Calculated properties

Calculations on a boron substitutional on silicon in SiO2 (P6322) (1 in 12) with PBEsol (remark: doubtful: the cell's symmetry or starting geometry may have kept it from a lower structure) yield an average of the 4 shortest interatomic distances from the doping site of 1.452 Å.
Calculations on a neutral Si vacancy in SrPtSi (P213) (24-atom cell, from the pure elements) with PBE yield a formation enthalpy of 2.95 eV.
With PBE+D3(BJ), we obtain for hexagonal Na3Sb(0001) (9.5 Å film) (remark: doubtful: it includes the strain energy of another functional's geometry) a surface energy per unit area of 0.41 J/m2.
With HSE06@PBE, we obtain for vacancy-ordered double perovskite Rb2TeCl6(111) (6.1 Å film) an ionisation energy of 6.74 eV.
Calculations on the (110) surface of L10 NiFe (P4/mmm) (8.7 Å film) with PBEsol yield a workfunction of 4.73 eV.
Calculations on CsCl-type CoFe with MS2 yield a max. atomic spin moment ms of 2.905 μB. Experiment gives it an ordered moment of 2.8 μB (for Fe, ordered alloy, approximate, neutron diffraction and magnetization).
Calculations on an aluminum substitutional on cadmium in SnCdSe2 (P4/mmm) (1 in 8) with r2SCAN yield an a-axis length of 4.132 Å, a c-axis lattice parameter of 5.840 Å, an average of the 6 shortest interatomic distances from the doping site of 2.687 Å and a relative change in volume per atom of -0.397 %.
Calculations on Sc3In2AlN6 (C2/m) with LDA yield a modulus of rigidity (Hill average) of 127.7 GPa and an E_Hill of 320.9 GPa.